α-cristobalite SiO2(101) with 4.9 single silanols per nm², reaction O-Sn(iPr)(NMe2)2* + NH3 → O-Sn(iPr)(NH2)(NMe2)* + HNMe2 (co-reactant's ligand exchange; following O-H* + Sn(iPr)(NMe2)3 → O-Sn(iPr)(NMe2)2* + HNMe2; the grafted Sn is bonded to one O of the surface), 1.63 nm² cell
functional: HSE06-D3(BJ)//r2SCAN+rVV10
remark: r2SCAN+rVV10 missed its lab check on barriers; a higher saddle may lie on the way; a lower path may exist; the saddle covers only part of the step
reaction barrier with respect to the adsorbed initial state: 0.61 eV
energy of the activated complex with the isolated reactants taken as zero: -0.06 eV
reverse activation energy relative to the adsorbed products: 0.27 eV
overall energy barrier including desorption (largest rise from any state to a subsequent one): 0.83 eV